At the HSE06 on r2SCAN geometries level, an O atom (bonded to 3 In and 1 Zn; 3.91 Å from the defect) at interstitial H (charge -1; as H on metal; nearest metals Ga at 1.6 Å, Zn at 1.8 Å, Zn at 2.9 Å, Zn at 3.2 Å and Zn at 3.3 Å) in glassy InGaZnO<sub>4</sub> (remark: such values missed their lab check; a learned potential made the glass; the structure isn't a minimum in HSE06; usually not the lowest form at this charge) shows a C_Q(¹⁷O) of 3.50 MHz.

At the DFT-r2SCAN level, an O atom (bonded to 2 Ga and 1 Zn at 1.82 to 2.06 Å) in amorphous oxide with a metal composition of In:Ga:Zn = 1:1:2 (defect-free, quenched sample 2) (remark: such values missed their lab check; a learned potential made the glass) shows a C_Q(¹⁷O) of -4.53 MHz and an electric field gradient asymmetry parameter of 0.65.